Calculated properties

[DFT (r2SCAN)] ordered Sc₀.₂In₀.₄Ga₀.₄N (Cm, No. 8): formation energy per atom = -0.6 eV atom⁻¹
[vdW-DF3-opt2] (101̄0) CaCuSn surface (P6̄2m, No. 189), d_slab = 19.1 Å (remark: doubtful: it includes the strain energy of another functional's geometry): E_surf = 1.0 J/m2
[SevenNet-l3i5 (machine-learned potential)] IrRh₄Al₅ (P4/mmm, No. 123) (remark: without LO-TO splitting): highest phonon wavenumber at q = 0 (without LO–TO splitting) = 404 cm-1
[DFT (PBEsol)] Fe4Ni3Pt (I4/mmm): calculated density = 10.71 g/cm³, avg. NN distance r_NN = 2.525 Å, cell parameter a = 5.049 Å, c lattice constant = 7.229 Å, mean separation ⟨d⟩ between platinum and its 12 closest neighbors = 2.535 Å, mean separation ⟨d⟩ between nickel and its 12 closest neighbors = 2.535 Å
[vdW-DF2] Mg₅Sc₃ (Cmmm, No. 65): density of states N(E) averaged over approximately E_F ± 0.4 eV = 0.925 states/eV per atom
[DFT (r2SCAN)] Ta₃Cu (Pm3̄n, No. 223), Zr(Ta), on 1 of 24 sublattice sites: substitutional energy = 0.0 eV
[hybrid DFT (HSE06)] ordered LaP₀.₇₅Sb₀.₂₅ (Pmmm, No. 47): calculated HOMO-LUMO gap = 0.037 eV
[hybrid DFT (HSE06)] NbPtCu (P-6m2), (11-20) surface, 4.3 Å film: calculated band gap E_g = 0.0 eV
[hybrid DFT (HSE06)] Ca3V2O8 (R-3m): formation energy per atom = -2.9 eV atom⁻¹ [expt.: Ca3V2O8 (R3c): formation enthalpy -3782.5 kJ/mol (298 K)]
[PET-OMat-S (machine-learned potential)] Mg3IrAu2 (P4/mmm): incompressibility = 94 GPa
[PBEsol+SOC] TiMnIrGe (F-43m), (110) surface, 4.2 Å film (remark: doubtful): E_surf = 2.0 J/m2
[DFT (r2SCAN)] LiScHf2O6 (R3): cell parameter a = 5.337 Å, c lattice constant = 14.32 Å
[BEEF-vdW] (1 0 1) Ca₂ScPd₃ surface (P4/mmm, No. 123), d_slab = 9.6 Å: work function = 3.5 eV
[DFT (PBEsol)] La₃Co₂Sn₇ (P2/m, No. 10), Sn(Co)⁰, simulation box of 24 atoms: density of states N(E) averaged over approximately E_F ± 0.4 eV = 0.492 states/eV per atom
[hybrid DFT (HSE06)] Sn₂Ge₃C (Cm, No. 8), V(C)⁰, simulation box of 30 atoms: density of states N(E) averaged over approximately E_F ± 0.4 eV = 0.203 states/eV per atom
[r2SCAN-L] Ti₅Ru₈Al₃ (P2/m, No. 10), V(Ru)⁰ (next to 6 Ru and 8 Ti), relative to the pure elements, supercell of 32 atoms (remark: doubtful: it includes the strain energy of another functional's geometry): defect formation enthalpy ΔH_f = 2.9 eV